- amorphous MgSiO3, reaction Mg-O + H2O → Mg-OH + H-O of one molecule with one Mg-O bond, at one 3.04 Å bond picked as typical, with the attacked Mg bonded to 5 O, and the leaving O to 2 Si at angles of 77° and 149° to the bond: PBE0-D3(BJ) on r2SCAN+rVV10 geometries (remark: barely checked against measurements; a learned potential made the glass; other bonds change too; probably about 0.2 eV too low, to judge by coupled cluster on molecules; the search is unsure in glasses with a metal; the attacked bond doesn't fully break; counted from a lower form of the glass) transition state energy E_TS (referenced to the free gas and pristine glass) 1.06 eV